First-principles data

## molybdenum vanadium sulfide MoVS4 (#8)
SCAN+rVV10 results
density of states within about 0.2 eV of the Fermi level: 0.454 states/eV per atom

## La5SiTe4 (#87)
LDA results
density of states within about 0.2 eV of the Fermi level: 0.530 states/eV per atom

## (110) intermetallic Ca3ZrPd4 surface (#123), d_slab = 7.2 Å
r2SCAN results
remark: doubtful
density of states within about 0.2 eV of the Fermi level: 0.488 states/eV per atom

## ScHf3Te8 (C2/m), sheet, 1 layer
optB88-vdW results
density of states within about 0.2 eV of the Fermi level: 0.212 states/eV per atom

## L12 Pt3Ag (Pm-3m), (311) surface, 5.9 Å film
SOGGA results
density of states within about 0.2 eV of the Fermi level: 1.219 states/eV per atom

## Mg3In2Ga, (010) film, about 14 Å thick ({110} on the underlying tetragonal axes), with Al for the outermost Ga
HSE06 results
remark: doubtful
density of states within about 0.2 eV of the Fermi level: 0.355 states/eV per atom

## Fe2Pd3Ni, (100) film, about 12 Å thick ({112} on the underlying tetragonal axes)
r2SCAN results
density of states within about 0.2 eV of the Fermi level: 0.619 states/eV per atom
spin polarisation near the Fermi level: -65.34 %
largest spin moment on one atom: 3.527 μB

## Hf2NiAsP (#194)
r2SCAN results
density of states within about 0.2 eV of the Fermi level: 0.196 states/eV per atom

## Mn3Fe2Co2 (R-3m), (11-20) surface, 3.6 Å film
PBEsol results
remark: doubtful
density of states within about 0.2 eV of the Fermi level: 1.265 states/eV per atom
spin polarisation near the Fermi level: -16.86 %
largest spin moment on one atom: 3.372 μB

## zirconium iron silicide Zr2Fe3Si (#194), (10-10) surface plane, d_slab = 4.3 Å
HISS results
density of states within about 0.2 eV of the Fermi level: 0.336 states/eV per atom
spin polarisation near the Fermi level: 24.90 %
largest spin moment on one atom: 2.911 μB

## intermetallic HfAu5 (#65)
PBEsol results
density of states within about 0.2 eV of the Fermi level: 0.456 states/eV per atom

## Nb, slab cut parallel to the (001) plane, thickness ~14 Å, Ti replacing the outermost Nb atoms
LDA results
density of states within about 0.2 eV of the Fermi level: 1.680 states/eV per atom
spin polarisation near the Fermi level: 0.31 %
largest spin moment on one atom: 0.334 μB

## (0001) intermetallic Sc4Ir2Rh surface (#166), d_slab = 14.6 Å
HSE12s results
density of states within about 0.2 eV of the Fermi level: 0.562 states/eV per atom

## (110) intermetallic Ca4YIn5 surface (#123), d_slab = 5.4 Å
LDA results
density of states within about 0.2 eV of the Fermi level: 0.903 states/eV per atom

## ZrPd4Zn5 (P4/mmm)
HSE06 results
density of states within about 0.2 eV of the Fermi level: 0.316 states/eV per atom

## (010) Ag2Te2S surface (#12), d_slab = 6.4 Å
HSE06 results
remark: doubtful
density of states within about 0.2 eV of the Fermi level: 0.346 states/eV per atom